First-principles data

According to r²SCAN+rVV10, a neutral Sn monovacancy (2-fold site) in Sn₂Ge₂STe₃ (Pm) (32-atom cell) has a largest shift of a host atom of 1.838 Å. At the r2SCAN level, KCaAs (P4/nmm) shows a volume of 33 Å³ per atom. According to r²SCAN+D3(BJ), AuAlClBr₃ (P1) has a hole mass (harmonic mean over directions) of 0.953 m_e. According to HSE06, Ba₄Si₂SeS₇ (P1) has an energy of mixing from Ba2SiSe4 and Ba2SiS4 in the P21/m structure of 7.373 meV/atom. At the r2SCAN level, a (110)-oriented film of Ta₂S₃ (about 11 Å thick, with Nb for the outermost Ta) shows an electron affinity of 3.3 eV. At the r2SCAN level, neutral antisite Ga on the Ru sublattice in RuGaF₆ (R-3) (32-atom cell) shows a mean outward shift of the defect site's first shell of neighbours of -0.101 Å and a largest shift of a host atom of 0.146 Å. At the r2SCAN level, Sc3Sn (Pm-3m) (remark: doubtful: it includes the strain energy of another functional's geometry) shows a formation energy of -0.4 eV per atom. At the LDA level, Ta at the W position in WAl₅ (P6₃22) (1 in 6) (remark: doubtful: it includes the strain energy of another functional's geometry) shows a substitution energy of -0.2 eV. According to PBEsol0, a neutral Mn monovacancy (site 2 of 2) in Rb₂Mn₃S₄ (Ibam) (36-atom cell) (remark: not the ground state) has a theoretical widest gap near the Fermi level of 2.169 eV, a net spin moment of the cell of 53 μB and a largest spin moment on one atom of 4.417 μB. At the r²SCAN+rVV10 level, Ti₃RhCo₄Ir₄ (P2/m) shows a magnetic moment of 0.6 μB per atom. According to HSE06, a (110)-oriented film of W₃GeSi₅ (about 9 Å thick) has a density of states within about 0.2 eV of the Fermi level of 0.344 states/eV per atom. At the r2SCAN level, a neutral As monovacancy (site 5 of 6) in In₂BAs₃ (P3m1) (48-atom cell) shows a mean outward shift of the defect site's first shell of neighbours of -0.417 Å and a largest shift of a host atom of 0.776 Å. At the BEEF-vdW level, a (11-20) slab of Sr₂SbBr (R-3m) (7.1 Å film) shows an ionization energy of 3.7 eV. According to rev-vdW-DF2, a neutral Ba vacancy in Ba2CuGa3Al4 (P-4m2) (30-atom cell) has a density of states within about 0.4 eV of the Fermi level of 0.400 states/eV per atom. At the HSE06 level, Pt at the Ir position in Mg₆IrZn (I4/mmm) (11.1% Pt) shows a density of states within about 0.4 eV of the Fermi level of 0.259 states/eV per atom. According to HSE06, a neutral Al interstitial in In₂GaAl₂As₅ (I-4m2) (50-atom cell) has a theoretical widest gap near the Fermi level of 1.295 eV and a theoretical gap between filled and empty levels of 0.000 eV. At the HSE06 level, Ru₅Pt₃Al₈ (Pm-3m) (remark: doubtful: it includes the strain energy of another functional's geometry) shows an energy of mixing from RuAl and PtAl in the Pm-3m structure of -192.0 meV/atom. According to PET-OMat-S (machine-learned potential), Cl substituting for S (site 4 of 4) in PbZnS2 (P3m1) (1 in 16) (remark: doubtful: it includes the strain energy of another functional's geometry) has a substitution energy of -0.3 eV. According to r2SCAN, B1 uranium antimonide has a magnetic moment of 1.5 μB per atom. At the r²SCAN+SOC level, a neutral Y monovacancy (site 1 of 2) in Y₂Cu₂GeSn (P3m1) (24-atom cell, from the pure elements) (remark: doubtful: it includes the strain energy of another functional's geometry) shows a formation energy of 3.6 eV. At the rVV10 level, a neutral interstitial H atom in ZnSb₂Te (R3m) (28-atom cell) shows a theoretical gap between filled and empty levels of 0.000 eV. At the r2SCAN level, the (010) surface of Ta3W2Mo2 (P-1) (17.9 Å film) (remark: doubtful: a label or description may not fit the structure that was computed) shows a surface energy of 3.5 J/m². At the PBEsol level, TiMo₂Si₂Ge₄ (C2) shows a density of states within about 0.4 eV of the Fermi level of 0.401 states/eV per atom and an energy of mixing from TiMo2Ge6 and TiMo2Si6 in the C222 structure of 22.07 meV/atom. According to rigid-ion Morse (force field), a (11-20) slab of NiGeO₃ (R-3) (4.9 Å film) has a surface energy of 1.8 J/m². At the LDA level, a (101) slab of CaY₂O₂ (I4/mmm) (11.3 Å film) (remark: doubtful: it includes the strain energy of another functional's geometry) shows a surface energy of 0.9 J/m². According to HSE06, a neutral Sb monovacancy (site 1 of 2) in ordered InAs₀.₂Sb₀.₈ (Cm) (30-atom cell) has a theoretical gap between filled and empty levels of 0.000 eV. According to rev-vdW-DF2, a two-dimensional structure of γ-H₄NBr (P4/nmm) (2 layers) has an electron affinity of 3.0 eV. At the LDA+SOC level, Ba₂CuO₃ (Immm) shows a density of states within about 0.4 eV of the Fermi level of 0.129 states/eV per atom. According to r²SCAN+rVV10, Au at the Sb position in tetradymite-type Sb₂SeTe₂ (R-3m) (1 in 14) has a lattice constant a of 4.178 Å, a lattice constant c of 30.44 Å, a mean distance from the doped site to its 6 nearest neighbours of 3.308 Å and a change in volume per atom of -0.914 %. According to optB88-vdW, Pt₂CuZn (R-3m) (remark: doubtful: it includes the strain energy of another functional's geometry) has a formation energy of -0.3 eV per atom. At the PBEsol+D3 level, a neutral Br monovacancy in Rb₂MgCl₂Br₂ (I4/mmm) (35-atom cell) shows a theoretical widest gap near the Fermi level of 3.508 eV and a theoretical gap between filled and empty levels of 0.107 eV. At the HSE06 level, LaYPdCu (F-43m) shows a density of states within about 0.4 eV of the Fermi level of 0.584 states/eV per atom.